First-principles data

r2SCAN-D4/SMD//B3LYP-D4 predicts that the aqueous reaction H2O2 + Ge(OH)3(SGeH3) → Ge(OH)3(OOH) + SH(GeH3) (undissociated molecules at 1 mol/L in pure water, no explicit solvent) (remark: checked against only a few measurements) has a Gibbs energy of reaction at 25 °C of 21.0 kJ/mol.